Simulation summary

With PET-OMat-S (machine-learned potential), we obtain for hexagonal SrNbB4 (space group No. 191) an elastic tensor component C44 of 156.8 GPa, a Poisson's ratio νH in the Hill approximation of 0.163, a longitudinal sound velocity vl (polycrystalline) of 8.524 km/s, a polycrystalline transverse sound velocity of 5.407 km/s and a Debye temperature from elastic constants of 790.1 K. With PBEsol, we obtain for rhombohedral Y3B (space group No. 166) a mean density of states in a window of roughly ±0.2 eV centred on EF of 1.590 states/eV per atom and a Fermi-surface average of vF of 2.054 10⁵ m/s.